Computed values

Sb10Se3 (R-3m, no. 166) by r2SCAN+rVV10 → elastic constant (C11) 96.4 GPa, elastic constant (C12) 29.4 GPa, elastic constant (C13) 26.3 GPa, elastic constant (C33) 35.8 GPa, elastic constant (C44) 33.9 GPa, elastic constant (C14) 18.2 GPa
Sr2Mo2O5N (Pmmm) by r2SCAN+U → elastic constant (C11) 397 GPa, elastic constant (C12) 87.7 GPa, elastic constant (C13) 150 GPa, elastic constant (C22) 314 GPa, elastic constant (C23) 91.6 GPa, elastic constant (C33) 325 GPa